{"formula": "CrO4W(010) slab", "sg": "Cmmm", "case": "10.0 Å thick layer", "xc": "r²SCAN", "remark": "not the ground state", "mean distance to the nearest neighbour [Å]": 1.928, "distance between the film's outermost nuclei [Å]": 9.337, "shortest distance between two atoms [Å]": 1.892}
{"formula": "MgCd2Zn5O8", "sg": "Pm", "case": "neutral Zn vacancy (site 3 of 5), 32-atom cell", "xc": "r2SCAN+D3(BJ)-ATM", "net spin moment of the cell [μB]": 2, "largest spin moment on one atom [μB]": 0.502}
{"formula": "Br4Cl2PdRb2", "sg": "I4/mmm", "xc": "GGA-PBEsol", "volume [Å³/atom]": 29.2}
{"formula": "Bi5La6Sb", "sg": "C2/m", "xc": "r²SCAN", "shortest distance between two atoms [Å]": 3.298}
{"formula": "LaFeCN", "sg": "P4/nmm", "case": "Co substituting for Fe, 1 in 8", "xc": "HSE", "remark": "doubtful: the cells may be in different spin or electronic states, so their differences needn't come from the stated change", "substitution energy [eV]": -1.45}
{"formula": "As2Ga3InN2", "sg": "R3m", "xc": "r²SCAN", "volume [Å³/atom]": 17.8}
{"formula": "alpha-Cl3NY2", "case": "S_Cl (3-fold site), 1-in-12 replacement", "xc": "r²SCAN", "substitution energy [eV]": 2.85}
{"formula": "AsClTe", "sg": "P3m1", "case": "2D sheet, 2 layers thick", "xc": "r2SCAN+D3(BJ)", "remark": "doubtful", "ionization potential [eV]": 3.92}